{"formula": "tetragonal Ni2FeMn", "sg": "I-4m2, no. 119", "xc": "RPBE", "mean density of states in a window of roughly ±0.2 eV centred on E_F [states/eV per atom]": 0.710, "avg. Fermi velocity v_F [10⁵ m/s]": 3.067, "spin polarisation of the electronic states near the Fermi level [%]": -28.91, "largest on-site spin moment [μ_B]": 3.184}
{"formula": "tetragonal Ga2Zr3", "sg": "P4/mbm, no. 127", "case": "same cell size and shape as Nb3Ga2", "xc": "RPBE", "mean density of states in a window of roughly ±0.2 eV centred on E_F [states/eV per atom]": 0.924}
{"formula": "trigonal In8N5P3", "sg": "P3m1, no. 156", "xc": "PET-OMat-S (machine-learned potential)", "mean atomic volume [A^3/atom]": 19.6}
{"formula": "HgZn3S2Se2", "sg": "P3m1", "xc": "MACE-MPA-0 (machine-learned potential)", "minimum optical phonon frequency ω_min at the Γ point (imaginary modes negative) [cm^-1]": 31.44}
{"formula": "orthorhombic PdTiSi2", "sg": "Pmc21, no. 26", "xc": "r2SCAN", "E_f [eV/atom]": -0.48}
{"formula": "RuNiTi2", "sg": "P4/mmm", "case": "at 6 GPa", "xc": "PBE", "cell length a [angstrom]": 3.051, "unit cell dimension c [angstrom]": 5.889, "mass density [g/cm^3]": 7.740, "mean nearest-neighbour distance [angstrom]": 2.604, "avg. NN distance at the Ti site (14 neighbors) [angstrom]": 2.785}
{"formula": "orthorhombic Sn2CuNi", "sg": "Pmma, no. 51", "xc": "SevenNet-l3i5 (machine-learned potential)", "mean atomic volume [A^3/atom]": 18.2}
{"formula": "hexagonal AlTi3Ge2", "sg": "P63/mmc, no. 194", "xc": "PBE+SOC", "mean density of states in a window of roughly ±0.4 eV centred on E_F [states/eV per atom]": 0.591}
{"formula": "L12 Pt3Ti", "sg": "Pm-3m, no. 221", "xc": "r2SCAN", "second-order elastic constant C44 [GPa]": 146.9, "ν_VRH": 0.300, "longitudinal sound speed in the polycrystalline material [km/s]": 4.891, "v_t (polycrystal) [km/s]": 2.612, "elastic-constant Debye temperature T_D [K]": 351.7}
{"formula": "cubic CuSe", "sg": "F-43m, no. 216", "xc": "PBE+D3(BJ)", "mean density of states in a window of roughly ±0.2 eV centred on E_F [states/eV per atom]": 0.787, "avg. Fermi velocity v_F [10⁵ m/s]": 5.393, "total energy with respect to the Cmcm structure [meV per atom]": 12.55}
{"formula": "cubic InAl3P4", "sg": "P-43m, no. 215", "xc": "LDA", "mean atomic volume [A^3/atom]": 21.1}
{"formula": "orthorhombic SnZnCdO4", "sg": "Pmma, no. 51", "case": "-1.5% strain applied along the [001] axis", "xc": "SevenNet-l3i5 (machine-learned potential)", "mean atomic volume [A^3/atom]": 13.4}
{"formula": "trigonal Al3GaN4", "sg": "P3m1, no. 156", "xc": "PBEsol", "minimum optical phonon frequency ω_min at the Γ point (imaginary modes negative) [cm^-1]": 129.7, "mean high-frequency relative permittivity": 4.838, "mean long-wavelength refractive index": 2.200, "signed birefringence (n_ε − n_ω)": 0.045}
{"formula": "monoclinic In3ScGa2N6", "sg": "C2, no. 5", "xc": "PET-MAD-S 1.6 (machine-learned potential)", "E_f [eV/atom]": -0.34}
{"formula": "cubic NbBiBa2O6", "sg": "Fm-3m, no. 225", "xc": "MACE-MPA-0 (machine-learned potential)", "E_f [eV/atom]": -2.57}
{"formula": "hexagonal Co4GeTi", "sg": "P-6m2, no. 187", "xc": "MACE-MPA-0 (machine-learned potential)", "E_f [eV/atom]": -0.17}
{"formula": "rock-salt HfN", "sg": "Fm-3m, no. 225", "case": "-0.8% biaxial strain parallel to (001)", "xc": "PET-OMat-S (machine-learned potential)", "E_strain [meV per atom]": 2.769, "average in-plane stress (σ_xx + σ_yy)/2 (tensile > 0) [GPa]": -4.874}
{"formula": "orthorhombic Al5Ti3", "sg": "Pmmm, no. 47", "case": "biaxially strained by +3% in the (001) plane, cell otherwise fixed", "xc": "r2SCAN", "mean density of states in a window of roughly ±0.2 eV centred on E_F [states/eV per atom]": 0.551, "E_strain [meV per atom]": 22.31, "average in-plane stress (σ_xx + σ_yy)/2 (tensile > 0) [GPa]": 7.289}
{"formula": "rhombohedral Sc2Cl3Br3", "sg": "R3, no. 146", "xc": "HSE06", "theoretical direct band gap [eV]": 4.644}
{"formula": "trigonal WTaS2Se2", "sg": "P3m1, no. 156", "case": "uniaxial ε_[11-20] = +1.5%, ε_⊥ = 0", "xc": "PBE+D3(BJ)", "mean density of states in a window of roughly ±0.2 eV centred on E_F [states/eV per atom]": 0.428, "E_strain [meV per atom]": 2.467, "uniaxial stress (tension positive) [GPa]": 2.844}
{"formula": "cubic TaLaBa2O6", "sg": "Fm-3m, no. 225", "xc": "PBE", "mean high-frequency relative permittivity": 4.628, "mean long-wavelength refractive index": 2.151, "signed birefringence (n_ε − n_ω)": 0.000}
{"formula": "ST12 Ge", "xc": "GFN1-xTB (tight binding)", "G_Hill [GPa]": 37.96, "VRH-averaged elastic modulus E [GPa]": 93.68, "second-order elastic constant C11 [GPa]": 134.0, "second-order elastic constant C12 [GPa]": 35.04, "second-order elastic constant C13 [GPa]": 32.46, "observed": "Ge (Fd-3m): shear modulus 54.5 GPa (isotropic aggregate from single-crystal elastic data), Young's modulus 132 GPa"}
{"formula": "tetragonal Ti2SrGeO6", "sg": "P4/mmm, no. 123", "xc": "PBEsol", "second-order elastic constant C33 [GPa]": 347.9, "second-order elastic constant C44 [GPa]": 82.24}
{"formula": "WTaGeSi3", "sg": "Cm", "xc": "PET-MAD-S 1.6 (machine-learned potential)", "bulk modulus B_0 [GPa]": 169}
{"formula": "hexagonal Pt5La", "sg": "P6/mmm, no. 191", "case": "-0.8% strain applied along the [1-100] axis", "xc": "optB88-vdW", "E_strain [meV per atom]": 0.685, "uniaxial stress (tension positive) [GPa]": -1.492}
{"formula": "fcc Cu", "xc": "AM05", "bulk modulus B_0 [GPa]": 173, "observed": "bulk modulus 140 GPa (cold-drawn)"}
{"formula": "orthorhombic Pt3CaO6", "sg": "Cmmm, no. 65", "xc": "LAK", "remark": "doubtful: it includes the strain energy of another functional's geometry", "E_f [eV/atom]": -1.37}
{"formula": "rhombohedral NbTaNa2O6", "sg": "R3, no. 146", "case": "+1.5% biaxial strain parallel to (0001)", "xc": "PBE", "theoretical VBM–CBM gap [eV]": 2.72}
{"formula": "tetragonal In2NSb", "sg": "P-4m2, no. 115", "xc": "HSE06", "theoretical VBM–CBM gap [eV]": 0.00}
{"formula": "cubic ZrOS", "sg": "F-43m, no. 216", "xc": "GW (G0W0 from LDA)", "theoretical direct band gap [eV]": 2.180}
{"formula": "CaMnO3", "sg": "Pnma", "case": "no spin", "xc": "PBE", "energy referenced to the solution from a ferromagnetic initial guess [meV per Mn atom]": 1042}
{"formula": "cubic Sc2ZnO4", "sg": "Fd-3m, no. 227", "case": "+2% biaxial strain parallel to (001)", "xc": "rigid-ion Morse (force field)", "mean atomic volume [A^3/atom]": 12.1}